PBEsol on r²SCAN+rVV10 geometries run on t-PbZr₀.₅Ti₀.₅O₃(001) (space group P4mm) between Rh-terminated RhAl(001) electrodes in short circuit, 17 cation planes thick, ending in PbO, ordered alloy, CsCl-type RhAl strained to fit the film, abrupt single-domain model (remark: the same calculation in r2SCAN+rVV10 missed its lab check; the electrode is strained by up to 5.2%; includes any change in the interface's bonding) finished: change in electron Schottky barrier height on polarization reversal (P away from minus toward the electrode) = 0.46 eV